Crystal, Symmetry, System, Method, Remark, Result
Ti₂N₂O, Cmc2₁, -, PBEsol, doubtful, hole effective mass mh* harmonically averaged over directions 2.010 m0
Cd₃ZnSeSTe₂, Cm, -, PBE, -, hole effective mass mh* harmonically averaged over directions 0.164 m0; enthalpy of mixing ΔH_mix from the Cmm2 end members Cd₃ZnSe₂Te₂ and Cd₃ZnS₂Te₂ 0.921 meV per atom
orthorhombic MoO₃, -, "2D slab, layer count 2", LDA, -, hole effective mass mh* harmonically averaged over directions 1.135 m0
B2O3, R-3c, "sheet, 1 layer", rev-vdW-DF2, -, hole effective mass mh* harmonically averaged over directions 1.271 m0
2H-MoTe2, P63/mmc, "sheet, 2 layers", rev-vdW-DF2, doubtful, hole effective mass mh* harmonically averaged over directions 8.391 m0
AlGa₇P₇Sb, Cm, -, PBE, -, hole effective mass mh* harmonically averaged over directions 0.233 m0; enthalpy of mixing ΔH_mix from the Cm end members Ga₈P₇Sb and Al₈P₇Sb 4.052 meV per atom
Bi₃SbSeTe₅, Cm, -, PBE, doubtful, hole effective mass mh* harmonically averaged over directions 0.392 m0
Li₄Si₃GeO₁₀, P1, -, WC, doubtful, hole effective mass mh* harmonically averaged over directions 3.464 m0
W₂SSe₃, C2/m, "2D slab, layer count 2", r²SCAN+D3(BJ), -, hole effective mass mh* harmonically averaged over directions 1.026 m0
Na₄SiGeO₆, Cm, -, PBEsol, -, hole effective mass mh* harmonically averaged over directions 3.810 m0
AlGa2B3N3P3, P31m, -, r²SCAN, -, hole effective mass mh* harmonically averaged over directions 0.388 m0
HfZrSiGeO8, I-4, -, PBE, -, hole effective mass mh* harmonically averaged over directions 1.552 m0; maximum zone-centre vibrational frequency of the computational cell 815.6 cm⁻¹; enthalpy of mixing ΔH_mix from the I4̄ end members HfZrGe₂O₈ and HfZrSi₂O₈ 5.293 meV per atom
K₂NaAu₃Sb₂, R3̄m, -, PBE, doubtful, hole effective mass mh* harmonically averaged over directions 0.356 m0
In₂Al₃As₅, Imm2, -, PBEsol, -, hole effective mass mh* harmonically averaged over directions 0.147 m0
Ge₂BiSbSe₅, Cm, -, r²SCAN, doubtful: the gap is so narrow that the bands may be inverted, hole effective mass mh* harmonically averaged over directions 0.171 m0
3R-WS₂, R3m, "2D slab, 1L", LDA, -, hole effective mass mh* harmonically averaged over directions 0.664 m0
SrMgHfTiO₆, Pmmm, -, LAK, doubtful, hole effective mass mh* harmonically averaged over directions 1.389 m0
ZnAlGaSe₄, I4̄, -, PBE, -, hole effective mass mh* harmonically averaged over directions 0.365 m0; enthalpy of mixing ΔH_mix from the I4̄ end members ZnAl₂Se₄ and ZnGa₂Se₄ 1.372 meV per atom
In₂Ga₄As₃P₃, Cm, -, r²SCAN, -, hole effective mass mh* harmonically averaged over directions 0.155 m0; enthalpy of mixing ΔH_mix from the Cm end members InGa₂P₃ and InGa₂As₃ 5.821 meV per atom
KRbTa₂O₆, C2/m, -, LDA, doubtful, hole effective mass mh* harmonically averaged over directions 5.385 m0
Y₂LaScSi₄O₁₄, C2, -, PBEsol, -, hole effective mass mh* harmonically averaged over directions 2.422 m0
SnPtS₃Se, Pm, "2D slab, 1L", PBE+D3(BJ), -, hole effective mass mh* harmonically averaged over directions 0.490 m0
Hf₂ZrTiO₈, I4̄, -, PBEsol, -, hole effective mass mh* harmonically averaged over directions 1.555 m0
Cd₂SiGeO₆, R3̄, -, PBEsol, -, hole effective mass mh* harmonically averaged over directions 1.835 m0